Within DFT (PBE), ordered Cd0.25Zn0.75O (Amm2) is found to have a maximum first-shell bond length around zinc of 2.062 Å.